- an extra Sn atom in organosilicate glass (SiCOH) with CH2 as a quarter of its bridges, charge 0, mean over cells' lowest sites: r2SCAN (remark: the glass is a bond-switching model) QTAIM charge of Sn 0.97 e, total magnetization 0 Bohr magnetons
- diamond-cubic Ge in Fd-3m, Sn on Ge's site next to interstitial H, at the measured lattice, charge -1, atom: Sn with 4 Ge at 2.61 to 2.81 Å, part of the defect: r2SCAN net Bader charge on Sn in the ground state 0.26 e
- Sn substituted at the Ta position in non-crystalline Ru<sub>50</sub>Ta<sub>50</sub>, mean over sites: r2SCAN (remark: a learned potential made the glass) QTAIM charge of Sn 0.10 e, Bader region volume of the Sn atom 17.9 Å³, m_Sn 0.0 Bohr magnetons, d<sub>NN</sub> of Sn 2.71 angstrom
- InGaZnO<sub>4</sub> in P2/m, complex formed by magnesium replacing zinc and tin replacing indium, Ga and Zn ordered in rows, charge +1, on the In site with 6 O at 2.17 to 2.23 Å, atom: Sn with 6 O at 2.08 to 2.13 Å, part of the defect: r2SCAN net Bader charge on Sn in the ground state 2.49 e